DFT results

GGA-PBEsol predicts that Sb substituting for Ru in RuB [P-6m2] (1 in 18) has a N(E) within ~0.4 eV of E$_{F}$ of 0.293 states/eV per atom.

GGA-PBEsol gives Cu$_{5}$Ru [C2/m] a N(E) within ~0.4 eV of E$_{F}$ of 0.531 states/eV per atom.

r²SCAN predicts that a neutral silicon-on-tellurium antisite (Si$_{Te}$) (site 2 of 2) in S$_{2}$SiTe$_{3}$Y$_{6}$ [C2/m] (36-atom supercell) has a N(E) within ~0.4 eV of E$_{F}$ of 0.350 states/eV per atom.

GGA-PBEsol gives OZr$_{3}$ [R$\bar{3}$c] a N(E) within ~0.4 eV of E$_{F}$ of 0.608 states/eV per atom.

GGA-PBEsol gives FeNi$_{5}$Pd$_{2}$ [I4/mmm] a N(E) within ~0.4 eV of E$_{F}$ of 1.081 states/eV per atom, a near-E$_{F}$ spin polarization of -44.29 % and a largest atomic spin magnetic moment of 2.866 μB.

r2SCAN+rVV10 gives a neutral vacancy on the iron sublattice (V$_{Fe}$) (site 1 of 2) in Co$_{8}$Fe$_{3}$Ga$_{5}$ [R$\bar{3}$m] (48-atom supercell) a N(E) within ~0.4 eV of E$_{F}$ of 0.624 states/eV per atom, a near-E$_{F}$ spin polarization of -31.58 %, a net spin magnetisation per cell of 46.71 μB and a largest atomic spin magnetic moment of 2.986 μB.

HSE predicts that Y7Ni2Se2 [Imm2] has a N(E) within ~0.4 eV of E$_{F}$ of 0.617 states/eV per atom.

r2SCAN+SOC predicts that SSb$_{5}$Sr$_{8}$ [I$\bar{4}$] has a N(E) within ~0.4 eV of E$_{F}$ of 0.474 states/eV per atom.

OFR2 gives an antimony atom occupying a tin lattice site (Sb$_{Sn}$) (site 2 of 4) in CGeSi$_{6}$Sn$_{4}$ [P1] (1 out of 12) a N(E) within ~0.4 eV of E$_{F}$ of 0.169 states/eV per atom.

OFR2 gives BiGa$_{4}$N$_{4}$Ti$_{7}$ [Cm] (dopants on nearby sites) a N(E) within ~0.4 eV of E$_{F}$ of 0.463 states/eV per atom.

GGA-PBEsol gives a copper atom occupying a gallium lattice site (Cu$_{Ga}$) in GaGeLaRh$_{2}$ [I4mm] (1 out of 5) a N(E) within ~0.4 eV of E$_{F}$ of 0.519 states/eV per atom.

r2SCAN+SOC gives a neutral germanium-on-platinum antisite (Ge$_{Pt}$) (site 3 of 3) in Ca$_{2}$Ge$_{3}$NiPt$_{4}$ [P$\bar{4}$m2] (30-atom supercell) a N(E) within ~0.4 eV of E$_{F}$ of 0.558 states/eV per atom.